| formula | space group | case | theory | result | measured |
|---|---|---|---|---|---|
| Ga4AlP2As3 | Imm2 | +2.4% biaxial strain in the (010) plane, other dimensions held | r²SCAN | strong optical absorption onset E_onset at 10 μm⁻¹ 2.278 eV; reflectivity at 589 nm 34.76 %; n(589 nm) 3.844; n(193 nm) 1.340; extinction coefficient k at 193 nm 2.696 | - |
| CaZrNb2O8 | I-4m2 | +3% shear strain between [110] and [001] | HSE06 | strong optical absorption onset E_onset at 10 μm⁻¹ 5.878 eV; reflectivity at 589 nm 11.00 %; n(589 nm) 1.992; extinction coefficient k at 589 nm 0.000; n(193 nm) 2.771; extinction coefficient k at 193 nm 0.489 | - |
| stannite-type Cu2ZnGeS4 | - | +3% [001] uniaxial strain | PBEsol | strong optical absorption onset E_onset at 10 μm⁻¹ 1.449 eV; reflectivity at 589 nm 27.33 %; n(589 nm) 2.983; extinction coefficient k at 589 nm 0.744; n(193 nm) 2.441; extinction coefficient k at 193 nm 2.041 | unstrained Cu2ZnGeS4 (phase not stated): refractive index = 2.65 (at 886 nm, at photon energy 1.4 eV) |
| MgLa2HfO6 | R3 | - | DD-r2SCANH | strong optical absorption onset E_onset at 10 μm⁻¹ 7.483 eV; reflectivity at 589 nm 11.49 %; n(589 nm) 2.026; extinction coefficient k at 589 nm 0.000; n(193 nm) 2.422; extinction coefficient k at 193 nm 0.000 | - |
| ZnGa2S2TeSe | P1 | +1.6% uniaxial strain along [001] | SCAN+rVV10 | strong optical absorption onset E_onset at 10 μm⁻¹ 2.687 eV; reflectivity at 589 nm 26.17 %; n(589 nm) 3.090; extinction coefficient k at 589 nm 0.119; n(193 nm) 2.105; extinction coefficient k at 193 nm 2.138 | - |
| KIF6 | R-3m | - | r²SCAN | strong optical absorption onset E_onset at 10 μm⁻¹ 4.162 eV; reflectivity at 589 nm 6.747 %; n(589 nm) 1.702; extinction coefficient k at 589 nm 0.000; n(193 nm) 1.593; extinction coefficient k at 193 nm 0.000 | - |
| Cs2H2SSe | P-1 | at 1.5 GPa | revPBE0 | strong optical absorption onset E_onset at 10 μm⁻¹ 5.789 eV; reflectivity at 589 nm 8.528 %; n(589 nm) 1.825; extinction coefficient k at 589 nm 0.000; n(193 nm) 2.428; extinction coefficient k at 193 nm 0.399 | - |
| SbF3 | P6_3/mmc, #194 | - | HSE03 | strong optical absorption onset E_onset at 10 μm⁻¹ 5.307 eV; reflectivity at 589 nm 11.42 %; n(589 nm) 2.021; extinction coefficient k at 589 nm 0.000; n(193 nm) 2.314; extinction coefficient k at 193 nm 0.884 | SbF3 (Ama2): refractive index = 1.667 (at 589 nm, greatest principal value) |
| As2TeO6 | Cmce, #64 | - | PBEsol | strong optical absorption onset E_onset at 10 μm⁻¹ 2.925 eV; reflectivity at 589 nm 16.38 %; n(589 nm) 2.343; extinction coefficient k at 589 nm 0.179; n(193 nm) 2.269; extinction coefficient k at 193 nm 0.961 | - |
| Ruddlesden–Popper K3Cd2F7 | I4/mmm | - | HSE06 | strong optical absorption onset E_onset at 10 μm⁻¹ 7.316 eV; reflectivity at 589 nm 2.959 %; n(589 nm) 1.415; extinction coefficient k at 589 nm 0.000; n(193 nm) 1.572; extinction coefficient k at 193 nm 0.001 | - |
| SrCuSeF | P4/nmm, #129 | - | RS-DDH | strong optical absorption onset E_onset at 10 μm⁻¹ 3.591 eV; reflectivity at 589 nm 16.87 %; n(589 nm) 2.394; extinction coefficient k at 589 nm 0.000; n(193 nm) 2.180; extinction coefficient k at 193 nm 1.225 | - |
| AgCuZnSiSe4 | I-4, #82 | - | HSE06 | strong optical absorption onset E_onset at 10 μm⁻¹ 2.990 eV; reflectivity at 589 nm 21.95 %; n(589 nm) 2.755; extinction coefficient k at 589 nm 0.133; n(193 nm) 2.293; extinction coefficient k at 193 nm 1.548 | - |
| Mg2HgBeTe4 | P3m1, #156 | - | M08-SO | strong optical absorption onset E_onset at 10 μm⁻¹ 4.106 eV; reflectivity at 589 nm 17.07 %; n(589 nm) 2.408; extinction coefficient k at 589 nm 0.000; n(193 nm) 3.250; extinction coefficient k at 193 nm 1.083 | - |
| Y2VAsO8 | I-4 | - | HSE06 | strong optical absorption onset E_onset at 10 μm⁻¹ 4.787 eV; reflectivity at 589 nm 11.88 %; n(589 nm) 2.052; extinction coefficient k at 589 nm 0.000; n(193 nm) 2.250; extinction coefficient k at 193 nm 0.566 | - |
| KNaZnCdSbAs | P3m1 | - | HSE06 | strong optical absorption onset E_onset at 10 μm⁻¹ 1.724 eV; reflectivity at 589 nm 29.91 %; n(589 nm) 3.311; extinction coefficient k at 589 nm 0.559; n(193 nm) 1.291; extinction coefficient k at 193 nm 1.490 | - |
| K2CaPbBr6 | Fm-3m, #225 | - | SCAN | strong optical absorption onset E_onset at 10 μm⁻¹ 4.382 eV; reflectivity at 589 nm 9.464 %; n(589 nm) 1.889; extinction coefficient k at 589 nm 0.000; n(193 nm) 1.595; extinction coefficient k at 193 nm 1.363 | - |